Calculated properties

[PBE+D3(BJ)] NbTiSe2Te2 in Pm: density of states within about 0.4 eV of the Fermi level = 0.554 states/eV per atom
[revTPSS] PtIn2 in Fm-3m, Mg substituting for In, 25% Mg: density of states within about 0.4 eV of the Fermi level = 0.394 states/eV per atom
[RPBE] WTa4C5 in Immm: density of states within about 0.4 eV of the Fermi level = 0.354 states/eV per atom
[DFT-PBE] Ni2EuAs2 in I4/mmm (remark: doubtful): density of states within about 0.4 eV of the Fermi level = 1.074 states/eV per atom, spin polarisation near the Fermi level = 52.70 %
[DFT (LDA)] SnGe3 in P3m1: density of states within about 0.4 eV of the Fermi level = 0.090 states/eV per atom
[r²SCAN+rVV10] Mo2Sn2S7Se in Pm: density of states within about 0.4 eV of the Fermi level = 0.323 states/eV per atom
[DFT (LDA)] Nb2TaBaO6 in Amm2, V_{Nb}^{0} defect, 30-atom cell: density of states within about 0.4 eV of the Fermi level = 0.216 states/eV per atom
[DFT-r2SCAN] Ti4Pt12Si15Ge in Cm: density of states within about 0.4 eV of the Fermi level = 0.440 states/eV per atom
[DFT-PBEsol] VSiC2 in P3m1, C_{i}^{0} defect, 32-atom cell (remark: doubtful: the average over energy may be far from the value at the Fermi level itself, and can even change the other way): density of states within about 0.4 eV of the Fermi level = 0.418 states/eV per atom
[WC] hexagonal VSi2, Ti_{V} defect, 11.1% Ti: density of states within about 0.4 eV of the Fermi level = 0.433 states/eV per atom
[DFT-r2SCAN] NbSiC2 in P63mc, Si_{Nb}^{0} defect, 32-atom cell: density of states within about 0.4 eV of the Fermi level = 0.349 states/eV per atom
[LAK] Si5C in I-4m2, N_{C} defect, 1 in 5: density of states within about 0.4 eV of the Fermi level = 0.087 states/eV per atom